Simulation summary

Al/Zr-terminated L12 Zr3Al(100) with a flat, clean surface, primitive surface cell / r2SCAN meta-GGA / Δd12: -4.9 %
Al-terminated D513 Ni2Al3(10-10) with a flat, clean surface, (1×1) surface cell / r2SCAN meta-GGA / Δd12: -7.0 %
Ni-terminated CsCl-type NiAl(100) with a flat, clean surface, primitive surface cell / r2SCAN meta-GGA / Δd12: -10.7 %
clean, atomically flat fcc Rh(100), simulation cell covering 116 Å² of surface / r2SCAN meta-GGA / Δd12: -4.6 %